DFT results

TiMo₄Co [C2/m] (constrained to the TiMo₄Al lattice) was studied in r2SCAN, where its density of states within about 0.2 eV of the Fermi level equals 0.803 states/eV per atom, its spin polarisation near the Fermi level equals 17.49 % and its largest spin moment on one atom equals 1.845 μB.
Within optB88-vdW, Ni₃S [C2/m] is found to have a density of states within about 0.2 eV of the Fermi level of 0.962 states/eV per atom.
Within r2SCAN, Ag₉Cu [C2/m] (uniaxial [001] strain of -1%) is found to have a density of states within about 0.2 eV of the Fermi level of 0.246 states/eV per atom, an energy relative to the unstrained cell of 0.469 meV/atom and a uniaxial stress, positive in tension of -0.929 GPa.
Within PBEsol, PbCdSnTe₃ [P3m1] (biaxially strained by +2.4% in the (0001) plane) is found to have a density of states within about 0.2 eV of the Fermi level of 0.056 states/eV per atom, an energy relative to the unstrained cell of 6.358 meV/atom and a mean in-plane stress, positive in tension of 1.380 GPa.
Within v2-sregTM, Ta2IrAl5 [C2/m] is found to have a density of states within about 0.2 eV of the Fermi level of 0.518 states/eV per atom.
SrMg₂Hg₆ [Immm] (constrained to the SrMg₂Zn₆ lattice) was studied in HSE03, where its density of states within about 0.2 eV of the Fermi level equals 0.333 states/eV per atom.
NiCu₆In [P6̄m2] was studied in r2SCAN, where its density of states within about 0.2 eV of the Fermi level equals 0.405 states/eV per atom.
Within PBEsol, Ba2SrAlO [P4/mmm] (on the lattice of Ba2SrInO) is found to have a density of states within about 0.2 eV of the Fermi level of 0.739 states/eV per atom, a shear modulus (Hill average) of 21.31 GPa, a Young's modulus (Hill average) of 53.19 GPa, an elastic constant C11 of 59.45 GPa, an elastic constant C12 of 14.56 GPa and an elastic constant C13 of 27.49 GPa.
Within PBEsol, YNiGe2 [Cmcm] (+1% biaxial strain in the (010) plane) is found to have a density of states within about 0.2 eV of the Fermi level of 0.402 states/eV per atom, an energy relative to the unstrained cell of 1.067 meV/atom and a mean in-plane stress, positive in tension of 1.113 GPa.
HfV₂C₂ [Immm] (constrained to the TiV₂C₂ lattice) was studied in MS-B86bl, where its density of states within about 0.2 eV of the Fermi level equals 0.343 states/eV per atom.
Within r2SCAN+SOC, MoCr3Al2C2 [P3m1] (+0.5% biaxial strain in the (10-10) plane) is found to have a density of states within about 0.2 eV of the Fermi level of 0.689 states/eV per atom.
Within PBEsol, WCu8 [I4/mmm] is found to have a density of states within about 0.2 eV of the Fermi level of 0.466 states/eV per atom.